Task: estimate the MACE-MPA-0+D3(BJ) (machine-learned potential) result for the (10-10) facet of Ga3ScAl2N6 (space group P31m, No. 157) (film thickness 14.5 Å).
Answer: surface energy 2.2 J/m²

Task: estimate the PBE result for the (001) facet of AlSc2N3 (space group I4/mmm, No. 139) (film thickness 19.6 Å).
Answer: surface energy 0.9 J/m²

Task: estimate the PET-OMat-S (machine-learned potential) result for the (001) facet of ordered PdTe0.5S1.5 (space group P21, No. 4) (film thickness 12.4 Å) (remark: doubtful: the cells may differ in a second way, such as a distortion that only some of them made, so their differences needn't come from the stated change).
Answer: surface energy -0.2 J/m²

Task: estimate the PW91 result for the (110) facet of RuCuAl (space group F-43m, No. 216) (film thickness 4.0 Å) (remark: doubtful: it includes the strain energy of another functional's geometry).
Answer: surface energy 1.2 J/m²

Q: What does PBEsol give for the (001) facet of Ni2Si (space group Pnma, No. 62) (film thickness 10.5 Å)?
A: The surface energy is 2.3 J/m².

Q: What does PET-OMAD-S (machine-learned potential) give for the (110) facet of TiSnS4 (space group Imma, No. 74) (film thickness 7.5 Å)?
A: The surface energy is 0.4 J/m².

Task: estimate the MACE-MPA-0 (machine-learned potential) result for the (110) facet of TaMn2Al (space group Fm-3m, No. 225) (film thickness 6.3 Å).
Answer: surface energy 2.3 J/m²

Q: What does PET-OMat-S (machine-learned potential) give for the (10-11) surface of RhCo (space group R-3m) (9.0 Å film)?
A: The surface energy is 2.1 J/m².

Task: estimate the PET-OMat-S (machine-learned potential) result for the (010) facet of Ag2CuSb (space group Pmn21, No. 31) (film thickness 10.3 Å).
Answer: surface energy 0.3 J/m²

Q: What does PBE give for the (100) facet of TiNbGe2Si2 (space group C2, No. 5) (film thickness 6.4 Å)?
A: The surface energy is 1.7 J/m².

Task: estimate the LDA result for the (100) facet of t-HfO2 (film thickness 3.6 Å) (remark: doubtful: it includes the strain energy of another functional's geometry).
Answer: surface energy 1.2 J/m²

Task: estimate the PBE result for the (110) facet of Fe3NiB2 (space group Fmm2, No. 42) (film thickness 7.2 Å) (remark: doubtful: it includes the strain energy of another functional's geometry).
Answer: surface energy 2.4 J/m²

Q: What does PBEsol give for the (0001) facet of Zr2Ta3 (space group R-3m, No. 166) (film thickness 4.9 Å)?
A: The surface energy is 2.0 J/m².

Q: What does PBEsol give for the (11-20) facet of Si2CGe (space group P3m1, No. 156) (film thickness 6.9 Å)?
A: The surface energy is 0.5 J/m².

Task: estimate the PBE result for the (11-20) facet of NbC (space group P63/mmc, No. 194) (film thickness 7.8 Å) (remark: doubtful: it includes the strain energy of another functional's geometry).
Answer: surface energy 3.1 J/m²
In the lab, NbC (Fm-3m) shows a mean surface energy of 2.35 J/m².

Q: What does EAM (force field) give for the (100) facet of Fe3PtNi2 (space group Cmmm, No. 65) (film thickness 3.7 Å)?
A: The surface energy is 2.2 J/m².